According to RPBE//r²SCAN+rVV10, the etch step (*O)3Si(OH) + H2O(g) → (*O)2Si(OH)2 + *OH (H2O breaking the Si-O back bond) on amorphous SiO2 with 4.1 OH per nm² (at a site where one Si atom starts bonded to O at 1.59, O at 1.61, O at 1.64, O at 1.65 Å, 1.45 nm² cell) (remark: not checked against measurements; one patch of a glass that a learned potential made; one site of one small amorphous model; the surface is metastable, as it has a lower form) has an adsorption energy before reaction (negative if bound) of -0.44 eV, a reaction energy (from the separated reactants to the product) of -0.88 eV and a reaction energy (from the separated reactants to the product, at the best site found) of -1.04 eV.
At the ωB97M-V//r²SCAN+rVV10 level, the reaction O-H* + SiMe3(NMe2) → O-SiMe3* + HNMe2 (first ligand exchange) on Si0.5Ge0.5(100), with OH on each dimer's Si and H on its Ge, on alternate sides of the row (1.22 nm² cell) (remark: not checked against measurements; one random arrangement of the alloy) shows an adsorption energy before reaction (negative if bound) of -0.79 eV, a reaction energy (from the separated reactants to the separated products) of -1.04 eV, a reaction energy (from the separated reactants to the separated products, at the best site found) of -1.13 eV, a reaction energy (from the separated reactants to the adsorbed products, before desorption) of -1.38 eV and a desorption energy of the gaseous product of 0.34 eV.
According to RPBE//r²SCAN+rVV10, the reaction GeH2(g) + Cl* → GeH2Cl* (insertion in a surface bond) at a surface Si atom on Cl-covered Si(110) (1.25 nm² cell) (remark: not checked against measurements; includes the strain of a crowded layer) has an adsorption energy before reaction (negative if bound) of 0.05 eV and a reaction energy (from the separated reactants to the product) of 0.87 eV.
According to ωB97M-V//r²SCAN+rVV10 with a CCSD(T) cluster correction, the reaction SiCl2(g) + H* → SiHCl2* (insertion in a surface bond) at a surface C atom at a step's edge on H-saturated 4H-SiC(0001) with single-bilayer steps (2.62 nm² supercell) (remark: not checked against measurements) has an adsorption energy before reaction (negative if bound) of -0.46 eV and a reaction energy (from the separated reactants to the product) of -1.34 eV.
According to HSE06-D3(BJ)//r²SCAN+rVV10 with a ωB97M-V cluster correction, the etch step H(g) → H (on its neighbour Ge), with the surface's Ge-Ge parted (the first reaction of H• near the Ge-Ge back bond of (*Ge)2GeCl2; once the site has reacted with 1 Cl2) on Ge(100)-(2×1), with one Cl on each dimer atom (1.28 nm² cell) (remark: not checked against measurements; includes the strain of a crowded layer) has an adsorption energy before reaction (negative if bound) of 0.00 eV and a reaction energy (from the separated reactants to the product) of -1.06 eV.
According to rev-vdW-DF2//r²SCAN+rVV10, the ligand transfer F* + AlCl(CH3)2 → CH3* + AlFCl(CH3), which hands CH3 to a top Hf atom (originally bonded to 5 F and 1 O) on a-HfO₂ with an areal fluorine density of 6.7×10¹⁴ cm⁻² (1.19 nm² supercell) (remark: not checked against measurements; one patch of a glass that a learned potential made; the surface is metastable, as it has a lower form) has an adsorption energy before reaction (negative if bound) of -1.63 eV, a reaction energy (from the separated reactants to the separated products) of 0.34 eV, a reaction energy (from the separated reactants to the adsorbed products, before desorption) of -1.03 eV and a desorption energy of the gaseous product of 1.37 eV.
According to rev-vdW-DF2//r²SCAN+rVV10, the ligand transfer F* + SiCl3(CH3) → Cl* + SiFCl2(CH3), which hands Cl to a top Al atom (originally bonded to 2 O and 2 F) on a-Al₂O₃ with an areal fluorine density of 7.2×10¹⁴ cm⁻² (1.11 nm² supercell) (remark: not checked against measurements; one patch of a glass that a learned potential made; the surface is metastable, as it has a lower form) has an adsorption energy before reaction (negative if bound) of -0.60 eV, a reaction energy (from the separated reactants to the separated products) of -0.22 eV, a reaction energy (from the separated reactants to the adsorbed products, before desorption) of -0.62 eV and a desorption energy of the gaseous product of 0.40 eV.